rev-vdW-DF2 gives Co(C$_{2}$H$_{4}$)Cl adsorbed on the Al/Co-terminated CoAl(110) surface a nearest-neighbour Co_ads–Al_surf distance of 2.27 Å, a shortest Co(adsorbate)–Co(surface) bond length of 2.51 Å, a nearest-neighbour C_ads–Co_surf distance of 2.05 Å, a nearest-neighbour C_ads–Al_surf distance of 2.24 Å, a nearest-neighbour H_ads–Co_surf distance of 1.81 Å and a nearest-neighbour Cl_ads–Co_surf distance of 2.29 Å.